Simulation summary

a learned potential, quasi-harmonic to first order, on a structure that the potential relaxed and DFT didn't gives Cs2La3SbTe4 (space group R-3m, No. 166) an average linear thermal expansion coefficient at 300 K (machine-learning potential) of 13.3 ×10⁻⁶ K⁻¹, an average coefficient of linear thermal expansion between 300 and 1000 K from a machine-learned interatomic potential of 13.4 ×10⁻⁶ K⁻¹, a MLIP-predicted mode-averaged Gruneisen parameter at T = 300 K of 1.30, an α_V K_T (300 K, ML potential) of 1.31 MPa/K, a linear thermal expansion coefficient along the a axis at 300 K from a machine-learning potential of 11.5 ×10⁻⁶ K⁻¹ and a b-axis CTE at 300 K (ML potential) of 11.5 ×10⁻⁶ K⁻¹.